First-principles data

With r2SCAN on HSE06 geometries, we obtain for a Sc atom occupying a Si lattice site (ScSi) in α-quartz silicon(IV) oxide (P3₂21, no. 154) (charge +1, spin 1, about C1 symmetry, nucleus: O with 1 Si at 1.60 Å and 1 Sc at 1.90 Å, 2.75 Å from the atom with the most spin) (remark: a lower, rearranged state exists) a ¹⁷O quadrupole coupling constant of -2.15 MHz and a site spin magnetisation (Voronoi-cell integration) of 0.053 electrons.

Calculations on a Mg atom occupying a Ti lattice site (MgTi) in tetragonal strontium titanium trioxide (I4/mcm, no. 140) (charge -1, spin 1/2, about C1 symmetry, nucleus: O with 1 Ti at 1.82 Å, 1 Mg at 2.03 Å and 3 Sr at 2.61 to 2.83 Å, 2.94 Å from the atom with the most spin) with r2SCAN on HSE06 geometries (remark: this charge is never the stable one; some of the distortion may be the host's own) yield a ¹⁷O quadrupole coupling constant of -0.86 MHz and a site spin magnetisation (Voronoi-cell integration) of 0.033 electrons.

With r2SCAN on HSE06 geometries, we obtain for the vacancy-H pair (Vac_{O}–Hᵢ) in alpha-quartz germanium(IV) oxide (charge 0, spin 1/2, about C1 symmetry, nucleus: O with 2 Ge at 1.73 to 1.79 Å, 1.79 Å from the atom with the most spin) (remark: this charge is never the stable one) a ¹⁷O quadrupole coupling constant of -7.05 MHz and a site spin magnetisation (Voronoi-cell integration) of 0.086 electrons.

With r2SCAN on HSE06 geometries, we obtain for a Hf vacancy defect (VHf) in ordered Hf₀.₅Zr₀.₅O₂ (Pc, no. 7) (polar orthorhombic phase, Hf and Zr in alternate (001) planes, charge -1, spin 1/2, about C1 symmetry, nucleus: O with 1 O at 1.32 Å and 1 Zr at 2.42 Å, part of the defect and with the most spin) (remark: the state is in doubt) a ¹⁷O quadrupole coupling constant of 16.6 MHz and a site spin magnetisation (Voronoi-cell integration) of 0.587 electrons.

With r2SCAN on HSE06 geometries, we obtain for an interstitial Cu atom (Cuᵢ) in sapphire (aluminum(III) oxide) (charge +2, spin 1/2, about Ci symmetry, nucleus: O with 4 Al at 1.89 to 2.08 Å and 1 Cu at 2.06 Å, 2.06 Å from the atom with the most spin, mean of 2 alike) a ¹⁷O quadrupole coupling constant of 1.96 MHz and a site spin magnetisation (Voronoi-cell integration) of -0.005 electrons.

With r2SCAN on HSE06 geometries, we obtain for the Li-N pair (LiZn–NO) in indium gallium zinc oxide (P2/m, no. 10) (Ga and Zn ordered in rows, charge -1, spin 1/2, on the O site with 2 Ga and 2 Zn at a mean 2.03 Å, about Cs symmetry, nucleus: O with 1 Ga at 2.00 Å and 3 In at 2.19 to 2.21 Å, 2.79 Å from the atom with the most spin, mean of 2 alike) a ¹⁷O quadrupole coupling constant of -0.99 MHz and a site spin magnetisation (Voronoi-cell integration) of 0.024 electrons.

Calculations on a Ni atom occupying a Hf lattice site (NiHf) in baddeleyite-type hafnium(IV) oxide (charge +2, spin 1, about C1 symmetry, nucleus: O with 3 Hf at 2.02 to 2.18 Å, 2.76 Å from the atom with the most spin) with PBEsol on HSE06 geometries (remark: a lower, rearranged state exists; the sign means little, as η is near 1) yield a ¹⁷O quadrupole coupling constant of 1.12 MHz.

Calculations on the Sn-vacancy pair (SnIn–VIn) in bixbyite diindium trioxide (Ia3̄, no. 206) (charge -1, spin 1/2, on the In site with 6 O at a mean 2.18 Å and the In site with 6 O at a mean 2.19 Å, about C1 symmetry, nucleus: O with 3 In at 2.10 to 2.13 Å, 3.04 Å from the atom with the most spin) with r2SCAN on HSE06 geometries (remark: this charge is never the stable one) yield a ¹⁷O quadrupole coupling constant of 2.11 MHz and a site spin magnetisation (Voronoi-cell integration) of 0.091 electrons.

Calculations on the N-H pair (N_{O}–Hᵢ) in m-zirconium(IV) oxide (charge +1, spin 1/2, on the O site with 3 Zr at a mean 2.09 Å, about C1 symmetry, nucleus: O with 3 Zr at 2.05 to 2.20 Å, 2.64 Å from the atom with the most spin) with DD-PBE0 on HSE06 geometries (remark: this charge is never the stable one; the sign means little, as η is near 1) yield a ¹⁷O quadrupole coupling constant of -1.35 MHz.

With r2SCAN on HSE06 geometries, we obtain for a Ti vacancy defect (VTi) in anatase titanium(IV) oxide (charge -3, spin 1/2, about C2v symmetry, nucleus: O with 2 Ti at 1.98 Å, with the most spin) (remark: this charge is never the stable one) a ¹⁷O quadrupole coupling constant of -13.9 MHz and a site spin magnetisation (Voronoi-cell integration) of 0.839 electrons.

Calculations on a vacancy of O next to a vacancy of O in HfSiO4 (I41/amd) (charge -1, spin 1/2, about C1 symmetry, nucleus: O with 1 Si at 1.70 Å and 2 Hf at 2.08 to 2.22 Å, 4.08 Å from the atom with the most spin) with PBEsol on HSE06 geometries (remark: this charge is never the stable one; the sign means little, as η is near 1) yield a ¹⁷O quadrupole coupling constant of -2.66 MHz.

With r2SCAN on HSE06 geometries, we obtain for a Cu atom occupying a Zn lattice site (CuZn) in B4 zinc monoxide (charge 0, spin 1/2, about Cs symmetry, nucleus: O with 3 Zn at 1.96 to 1.98 Å and 1 Cu at 1.99 Å, 1.99 Å from the atom with the most spin, mean of 2 alike) (remark: its structure isn't quite that of the measured centre; the sign means little, as η is near 1) a ¹⁷O quadrupole coupling constant of -0.80 MHz.

Calculations on an O vacancy defect (VO) in sinoite (disilicon dinitride oxide) (charge +1, spin 1/2, about Cs symmetry, nucleus: O with 2 Si at 1.62 to 1.63 Å, 3.62 Å from the atom with the most spin, mean of 2 alike) with r2SCAN on HSE06 geometries (remark: this charge is never the stable one) yield a ¹⁷O quadrupole coupling constant of -5.14 MHz and a site spin magnetisation (Voronoi-cell integration) of 0.003 electrons.

With r2SCAN on HSE06 geometries, we obtain for a Ni atom occupying a Ga lattice site (NiGa) in β-gallium sesquioxide (C2/m, no. 12) (charge -1, spin 1, on the Ga site with 6 O at a mean 2.00 Å, about Cs symmetry, nucleus: O with 2 Ga at 1.80 Å and 1 Ni at 2.01 Å, 2.01 Å from the atom with the most spin) a ¹⁷O quadrupole coupling constant of 6.46 MHz and a site spin magnetisation (Voronoi-cell integration) of 0.036 electrons.

Calculations on the O-O pair (OC–OC) in 4H-carborundum (4H polytype, charge +1, spin 1/2, on the hexagonal site of C and the hexagonal site of C, about C1 symmetry, nucleus: O with 2 Si at 1.68 to 1.71 Å, part of the defect, 2.32 Å from the atom with the most spin) with DD-PBE0 on HSE06 geometries (remark: this charge is never the stable one; the sign means little, as η is near 1) yield a ¹⁷O quadrupole coupling constant of 4.72 MHz.